Calculated properties

| formula | space group | functional | remark | result |
|---|---|---|---|---|
| SrMgNBr | R-3m, No. 166 | DFT-LDA | - | minimum optical phonon frequency ω_min at the Γ point (imaginary modes negative) 45.44 cm⁻¹ |
| HfZr₃C | Pm-3m, No. 221 | HISS | - | density of states within about 0.2 eV of the Fermi energy 1.052 states/eV per atom |
| Mg₂SbN | R-3m, No. 166 | GGA-PBEsol | - | elastic tensor component C33 144.3 GPa; elastic tensor component C44 16.26 GPa; Hill-averaged Poisson ratio 0.289; polycrystalline longitudinal sound velocity 5.282 km/s; speed of sound (shear waves, polycrystal) 2.877 km/s; Debye temperature derived from elastic moduli 374.8 K |
| Ru₂Co₂Ni | P2/m, No. 10 | GGA-PBEsol | - | ΔE_mix vs. R-3m Ru₂Co₃ and R-3m Ru₂Ni₃ 1.187 meV per atom; Hill-averaged Poisson ratio 0.288; polycrystalline longitudinal sound velocity 6.380 km/s; speed of sound (shear waves, polycrystal) 3.479 km/s; Debye temperature derived from elastic moduli 506.9 K |
| TiPt₂S₂Se₄ | P3m1, No. 156 | rVV10 | - | atomic volume 21.6 Å³ per atom |
| MgHg₂Cl₆ | C2/m, No. 12 | r2SCANh | - | calculated band-gap energy 3.47 eV |
| A15 Mo₃Sn | - | r2SCAN-L | - | atomic volume 16.7 Å³ per atom |
| VMnAl | I4mm, No. 107 | HSE06 hybrid DFT | without LO-TO splitting | ω_max(Γ) 438 cm⁻¹ |